RaSrF4 (I41/amd) by r2SCAN meta-GGA => formation energy -4.13 eV per atom
WNiIr (Imm2) by r2SCAN meta-GGA => formation energy -0.20 eV per atom
NpBr3F (Ima2) by r2SCAN+rVV10 => formation energy -2.15 eV per atom
Y6GaTe5 (C2/m) by r2SCAN+rVV10 => formation energy -1.50 eV per atom
Cs2SrI4 (C2/m) by r2SCAN+rVV10 => formation energy -1.87 eV per atom
Hf3Cu (Pm-3n) by r2SCAN meta-GGA => formation energy 0.08 eV per atom
Sc2MgN (Cmcm) by r2SCAN meta-GGA => formation energy -1.06 eV per atom
GePS (Pnna) by r2SCAN+rVV10 => formation energy -0.23 eV per atom
Cs2LiGeCl5 (Cmc21) by r2SCAN+rVV10 => formation energy -1.82 eV per atom
LaIrIn2 (Cmcm) by r2SCAN meta-GGA => formation energy -0.70 eV per atom
Sm2Rh3Ge5 (Ibam) by r2SCAN meta-GGA => formation energy -0.87 eV per atom
CsLaSn2Br8 (P-1) by r2SCAN+rVV10 => formation energy -1.46 eV per atom
SrEuNiO2Br2 (I4mm) by r2SCAN+U => formation energy -2.26 eV per atom
TbNiC2 (Amm2) by r2SCAN meta-GGA => formation energy -0.45 eV per atom
La4AsP2Te (P2/m) by r2SCAN+rVV10 => formation energy -1.87 eV per atom
Y2NiRh (P4/mmm) by r2SCAN meta-GGA => formation energy -0.59 eV per atom
Cs3NaZn2F9 (P-3m1) by r2SCAN meta-GGA => formation energy -2.67 eV per atom
KNaI2 (R-3m) by r2SCAN+rVV10 => formation energy -1.57 eV per atom
Hf3Cu4Ge2 (P-62m) by r2SCAN meta-GGA => formation energy -0.47 eV per atom
MnSbS3 (Pnma) by r2SCAN+rVV10 => formation energy -0.61 eV per atom
La4Co3In16 (P4/mmm) by r2SCAN meta-GGA => formation energy -0.39 eV per atom
La4CoO8 (Cmmm) by r2SCAN+U => formation energy -3.11 eV per atom
Mg5ZnIn2 (P63/mmc) by r2SCAN meta-GGA => formation energy -0.06 eV per atom
BaHfH6 (P2/c) by r2SCAN meta-GGA => formation energy -0.48 eV per atom
Rb3As2 (C2/c) by r2SCAN+rVV10 => formation energy -0.51 eV per atom
CaLaPtZn (Amm2) by r2SCAN meta-GGA => formation energy -0.77 eV per atom
Fe2Co3Si (Cmmm) by r2SCAN meta-GGA => formation energy -0.31 eV per atom
HgSnBi2 (Pmmn) by r2SCAN+rVV10 => formation energy 0.10 eV per atom
In2SeS (R3m) by r2SCAN+rVV10 => formation energy -0.58 eV per atom
Ac2PtN2 (I4/mmm) by r2SCAN meta-GGA => formation energy -1.28 eV per atom
Hf2FeP2 (P63/mmc) by r2SCAN meta-GGA => formation energy -1.02 eV per atom
Ba3Ag2In4 (C2/m) by r2SCAN meta-GGA => formation energy -0.45 eV per atom